We ran RPBE//rev-vdW-DF2 on the reaction Ru(Me-amd)2* + H* → Ru(Me-amd)* + HMe-amd* on Ru/Si-terminated CsCl-type RuSi(110) (HMe-amd: N,N'-dimethylacetamidine, Me-amd: N,N'-dimethylacetamidinate) (remark: the barrier may be far too high, as the path may not begin at the reactant's lowest pose; DFT didn't follow the whole path) and found that its reaction barrier referenced to the separately adsorbed reactants is 2.18 eV. We ran DD-r²SCAN on the C-H pair (C_Si–H_i) in beta-silicon nitride (N↑ − N↓ equivalent to 0 μB at q = -1 and 1 μB at q = -2) (remark: it has rearranged away from the named sites; one charge is never the lowest (negative U); one vibration describes it poorly; the carrier changes its orbital on the way; from an extrapolated curve; such barriers missed their lab check, and real ones can be far lower) and found that its ΔE_b for electron capture, q = -1 (classical, from potential energy curves along the configuration coordinate) is 0.19 eV, its activation barrier for capture of an electron at charge -1, Marcus model is 0.04 eV and its Marcus activation energy for hole capture by the defect in charge state -2 is 0.89 eV. When the reaction O-H* + Ru(EtCp)2 → O-Ru(EtCp)* + EtCpH (Ru(EtCp)2 = bis(ethylcyclopentadienyl)ruthenium) at a full inhibitor layer of bis(dimethylamino)dimethylsilane (bound by SiMe2(NMe2)2 + H* → SiC4H12N* + C2H7N; 0.7 per nm²) on methylated amorphous SiO2 (a model of SiOCH), with 2.8 Si-CH3 and 1.4 OH per nm² (1.45 nm² cell, gas at 10 Pa) is calculated with transition-state theory on rev-vdW-DF2//r²SCAN+rVV10 (remark: not checked against measurements; an unconfirmed saddle; one patch of a glass that a learned potential made; the slab may have a lower form; with estimated vibrations), the base-10 logarithm of the per-site net rate in s⁻¹ at 150 °C, assuming no competing reactions is -23.9, the base-10 logarithm of the per-site net rate in s⁻¹ at 250 °C, assuming no competing reactions is -18.5 and the base-10 logarithm of the per-site net rate in s⁻¹ at 350 °C, assuming no competing reactions is -15.0. When a Si atom (in C2H6Si; bonded to 2 C, and to 3 Rh of the surface) of reacted SiMe3Cl (split into C2H6Si (on Rh), CH3 (on Rh) and Cl (on Rh)) on clean Rh(111) (adsorbate coverage of 1.01 per nm²) is calculated with PBEsol ΔSCF on r²SCAN+rVV10 geometries (remark: its lab check passed, but had no case like this; other products may be lower), the Fermi-referenced Si 2p3/2 XPS binding energy calibrated to a single measured peak is 99.35 eV. When boron nitride (F-43m, no. 216) (under [100] uniaxial tensile stress) is calculated with r²SCAN (remark: past the first instability in r2SCAN), the lowest phonon frequency at 27.5% tensile strain (small-supercell wavevectors, translational modes excluded, negative if imaginary) is 3.94 THz, the lowest phonon frequency at 30% tensile strain (small-supercell wavevectors, translational modes excluded, negative if imaginary) is -7.05 THz and the lowest phonon frequency at 35% tensile strain (small-supercell wavevectors, translational modes excluded, negative if imaginary) is -13.46 THz. We ran r²SCAN+rVV10 on the reaction MoCl5 → MoCl4* + Cl* on wz-CoO(0001) with 5.7 bridging OH nm⁻², as a model of the native oxide on cobalt (surface cell area 1.40 nm²) (remark: other bonds change too) and found that its Bader charge of the reacting Co atom at the transition state is 1.24 e, its Bader charge of the reacting O atom at the transition state is -0.95 e, its Bader charge of the reacting Mo atom at the transition state is 2.15 e and its Bader charge of the reacting Cl atom at the transition state is -0.68 e. We ran r²SCAN+rVV10 on the (001) crystal face of the monoclinic P21/c polymorph of HfO2 (with water at a chemical potential of -1.5 eV from a free molecule's energy at 0 K, lowest termination found) (remark: not checked against measurements) and found that its water coverage is 3.8 H2O per nm². We ran RPBE ΔSCF on r²SCAN+rVV10 geometries on a C atom (bonded to 3 H and C; one of 2 alike) of gaseous diethyltellurium (TeEt2) (isolated, in vacuum) (remark: its lab check passed, but lacked some of these elements) and found that its C 1s ionization potential (IP, relative to vacuum, aligned to one experimental line) is 290.57 eV and its ΔE_B(C 1s) relative to C bound to 4 H in CH4(g) is -0.27 eV. When an O atom (bonded to 2 In and 2 Zn; 3.13 Å from the defect) at interstitial H (charge +1; as a hydroxyl; nearest metals Zn at 2.5 Å, Zn at 2.5 Å, In at 2.7 Å, Zn at 2.7 Å and In at 3.0 Å) in amorphous indium gallium zinc oxide with an atomic ratio of In:Ga:Zn = 2:1:3 is calculated with r²SCAN (remark: not checked against measurements; a learned potential made the glass; without the cell's charged background, about 0.2 eV higher per unit of positive charge; with the core hole its sign may differ), the initial-state O 1s core-level binding energy shift relative to the O average in the defect-free film is 0.36 eV and the ΔE_B(O 1s, initial state) with respect to the same site in the defect-free cell is 0.07 eV. When MeOH adsorbed on hydroxylated monoclinic ZrO2(-111), with 4.5 bridging OH per nm² (coverage 0.75 per nm², intact) is calculated with RPBE-D3//r²SCAN+rVV10 (remark: not checked against measurements; a bond of the surface opens), the ΔE_ads (negative means binding) is -1.11 eV. We ran HSE06 + Boltzmann transport with a constant relaxation time on CsAgCl3 (I4/mmm, no. 139) (r2SCAN-optimized geometry) (remark: the same calculation in r2SCAN missed its lab check on Hall coefficients for a constant mean free path; without dispersion, so weakly bound layers or chains may lie too far apart; the mean Hall coefficient's sign depends on the scattering that is assumed; so anisotropic that a polycrystal's value can lie far from the mean) and found that its initial slope dρ_H/dB of the ordinary Hall resistivity for B ∥ a at 295 K (negative if electron-like) is 35.2 ×10⁻¹⁰ m³/C, its ordinary weak-field Hall coefficient at 295 K with the field along the c axis (negative for electron-like carriers) is -45.2 ×10⁻¹⁰ m³/C and its orientationally averaged weak-field ordinary Hall coefficient at 295 K is 8.41 ×10⁻¹⁰ m³/C. When the reaction Si-C + HBr → Si-Br + H-C of one molecule with one Si-C bond in hydrogenated amorphous silicon carbonitride (SiCN:H) with 39% H (modelled as Si36N22C28H54) (at one 1.87 Å bond picked for a low product, with the attacked Si bonded to 1 H, 1 N and 2 C, and the leaving C to 4 Si at angles of 104°, 108° and 129° to the bond) is calculated with PBE0-D3(BJ) on r²SCAN+rVV10 geometries (remark: the glass is a bond-switching model; the highest of 2 saddles), the theoretical E_g(Γ) at the transition state is 5.54 eV.